formula	symmetry	system	functional	calculated Eg (direct) [eV]
Ge2N2O	Imm2	-0.8% biaxial strain in the (001) plane	SCAN0	5.676